* Na4Tb3YSe8 in R-3m: r²SCAN+rVV10 ΔE(VB1–VB2) 0.00 eV
* Sr3PtCu intermetallic in P2_1/m: r2SCAN interband part of Im ε(ω) at a photon energy of 0.5 eV 34, interband part of Im ε(ω) at a photon energy of 0.75 eV 22, interband part of Im ε(ω) at a photon energy of 1 eV 19, interband part of Im ε(ω) at a photon energy of 1.25 eV 16, interband part of Im ε(ω) at a photon energy of 1.5 eV 11, interband part of Im ε(ω) at a photon energy of 2 eV 10